First-principles data

| compound | space group | system | method | calculated electronic band gap [eV] |
|---|---|---|---|---|
| (0 1 0)-oriented ordered Sn0.2Ge0.8Se0.4Te0.6 surface | Cm | slab thickness = 4.1 Å | HSE06@PBE | 1.03 |
| MgO (magnesium monoxide) | - | film, in (110) orientation,, ca. 7 Å thick, outermost magnesium exchanged for zinc | TPSS | 1.13 |
| ordered Hf0.5Zr0.5Mo0.5W1.5 | R3m | - | optB88-vdW | 0.00 |
| BiCdClO2 | P21/m | atomically thin sheet, 2L | PBE0@PBE | 4.82 |